Computed values

When gaseous Nb2I10 (from the crystal with space group P-1, 1 formula unit per primitive cell) is calculated with r2SCAN on an unrelaxed geometry taken from a crystal, the energy of the S = 1 state relative to the S = 0 state is 117 kJ/mol, the energy of the S = 2 state relative to the S = 0 state is 240 kJ/mol and the energy of the S = 3 state relative to the S = 0 state is 397 kJ/mol.
We ran ωB97M-V//ωB97X-D3(BJ) on F atom loss from gaseous Ta(SiH3)F4 to form Ta(SiH3)F3 (remark: not checked against measurements) and found that its BDE(0 K) is 5.95 eV.
When the reaction BCl3 → BCl2* + Cl* on a-HfO2 slab with 6.7 surface OH per nm² (1.19 nm² cell, gas at 10 Pa) is calculated with transition-state theory on optB88-vdW//r2SCAN+rVV10 (remark: r2SCAN+rVV10 missed its lab check on sticking probabilities; includes a surface proton's move; one patch of a glass that a learned potential made; other bonds change too; the product can fall back, so it assumes a further step that takes 1 s), the log10(r_net / s⁻¹) per site at 150 °C, competing reactions neglected is -0.3, the log10(r_net / s⁻¹) per site at 250 °C, competing reactions neglected is -0.1, the log10(r_net / s⁻¹) per site at 350 °C, competing reactions neglected is 0.0 and the log10(r_net / s⁻¹) per site at 450 °C, competing reactions neglected is 0.1.
We ran optB88-vdW//rev-vdW-DF2 on an atomic zirconium overlayer on ZrSi2(021) (Si termination, c < a < b) (0.92 nm² cell) (remark: not checked against measurements; at best metastable in rev-vdW-DF2; lies above a mixture of thinner and denser layers in rev-vdW-DF2) and found that its average formation energy per adsorbed species at 2.2 per square nanometre, referred to solid zirconium is -0.20 eV.
We ran r²SCAN on interstitial N in Zr4Al3 (P6/mmm) (remark: not checked against measurements) and found that its E_f − E_f,min for N sites, Zr-rich limit bounded by zero native defect formation energy is 0.00 eV, its E_f − E_f,min for N sites, Al-rich limit bounded by zero native defect formation energy is 0.00 eV and its formation energy relative to the most stable N site, at the midpoint of the chemical potential range is 0.00 eV.
When a manganese substitutional (Mn_Si) in diamond cubic Si (No. 227) (charge -2, spin 5/2, about Td symmetry, nucleus: Si with 4 Si at 2.35 to 2.36 Å, 7.71 Å from the atom with the most spin, mean of 12 alike) is calculated with HSE (remark: the isotropic part lacks core polarization), the isotropic hyperfine constant a(²⁹Si) is -0.53 MHz and the axial component b of the ²⁹Si hyperfine tensor (A∥ = a + 2b) is -0.10 MHz.
We ran HSE06 ΔSCF on an O atom (bonded to 2 Si at 1.61 to 1.62 Å with an angle of 161°; 6.2 Å into the amorphous SiO2 from the interface) in a stack of amorphous SiO2 with an amorphous Al2O3 overlayer (remark: atoms' shifts narrowly missed their lab check; one small model of the interface; includes this model's interface dipole) and found that its O 1s binding energy shift relative to the average inside the amorphous Al2O3 is 0.48 eV.
We ran r2SCAN with semicore states on an O atom (bonded to 3 In at 2.00 to 2.11 Å) in amorphous In-Ga-Zn oxide (In:Ga:Zn = 4:1:1) (defect-free, quenched sample 2) (remark: such values missed their lab check; a learned potential made the glass) and found that its nuclear quadrupole coupling constant C_Q of ¹⁷O is 5.19 MHz.
We ran PBE0-D3(BJ) on gaseous AsH2(NEtMe) and found that its dipole moment is 0.94 D, its HOMO level is -6.36 eV, its calculated HOMO-LUMO energy gap is 6.06 eV, its zero-point vibrational energy is 331.8 kJ mol⁻¹, its standard molar entropy at 298 K is 361 J/(mol K) and its ω of the strongest IR band (harmonic) is 2073 cm⁻¹.
We ran transition-state theory on r2SCAN-D4//PBE0-D3(BJ) on the gas-phase reaction SiMe4 + H2O → SiMe3(OH) + CH4 (remark: not checked against measurements; the barrier from the reactants' complex may be much higher) and found that its log10 of the rate per molecule in s⁻¹ at a co-reactant partial pressure of 100 Pa and 200 °C is -17.3, its log10 of the rate per molecule in s⁻¹ at a co-reactant partial pressure of 100 Pa and 300 °C is -13.7 and its log10 of the rate per molecule in s⁻¹ at a co-reactant partial pressure of 100 Pa and 400 °C is -11.2.
We ran scalar-relativistic LDA on an isolated pair of neutral Y and Lu atoms (lowest electronic state found, classical scattering by the repulsive part of the potential, by centre-of-mass energy) (remark: not checked against measurements) and found that its σMT(E = 100 eV) is 4.91 Å², its σMT(E = 300 eV) is 3.17 Å², its σMT(E = 1000 eV) is 1.81 Å² and its σMT(E = 3000 eV) is 1.01 Å².
We ran B2GP-PLYP-D3(BJ)//ωB97X-D3(BJ) on the gas-phase dissociative ionization e⁻ + InMe2(NEtMe) → InMe(NEtMe)⁺ + CH3 + 2 e⁻ (remark: not checked against measurements) and found that its Eth (thermochemical, 0 K) is 8.50 eV.
We ran ωB97X-D3(BJ) on an intermediate of the gas-phase ligand exchange YCl3 + Al(CH3)3 → Y(CH3)Cl2 + Al(CH3)2Cl (singlet, with both the old and the new bonds) and found that its d(Al–Cl) for the bond formed by the reaction is 2.36 angstrom and its MBO of the Al–Cl bond that forms in the reaction is 0.50.
When one He atom in amorphous ZrSiO4 (at one cell's bottleneck, in a ring of 3 Zr, 2 Si and 5 O atoms, centred 1.99 Å from the nearest atom of the undisturbed glass, closest contact He to O 2.15 Å, at the transition state) is calculated with r2SCAN+rVV10 (remark: a learned potential made the glass), the rigid-host harmonic ω_max of the guest is 640 cm⁻¹ and the 2nd highest harmonic eigenfrequency of the guest with the glass immobilised is 360 cm⁻¹.
We ran HSE06 on r2SCAN geometries on a Zn atom (bonded to 4 O; 3.18 Å from the defect) at interstitial H (charge +1; as a hydroxyl; nearest metals Zn at 2.2 Å, Zn at 2.4 Å, Zn at 2.5 Å, Ga at 2.5 Å and In at 2.7 Å) in amorphous In-Ga-Zn oxide (In:Ga:Zn = 1:1:2) (remark: such values missed their lab check; a learned potential made the glass) and found that its QCC C_Q for Zn-67 is -29.8 MHz.
When an In atom (bonded to 5 O; to 6 O without the defect; 2.99 Å from the defect) at interstitial H (charge -1; as a hydroxyl; nearest metals Ga at 2.5 Å, In at 2.6 Å, In at 2.8 Å, In at 2.9 Å and In at 3.0 Å) in a-In-Ga-O (cation ratio In:Ga = 1:1) is calculated with r²SCAN (remark: not checked against measurements; a learned potential made the glass; metals trap two of the electrons, and in HSE06 such forms are almost never as stable as charge +1; includes a lasting rearrangement of the glass; without the cell's charged background, about 0.2 eV higher per unit of positive charge; with the core hole its sign may differ), the initial-state contribution to the In 1s binding energy shift from the average over In atoms in the defect-free film is 0.20 eV and the In 1s binding energy shift without final-state effects, relative to the same atom in the absence of the defect is -0.16 eV.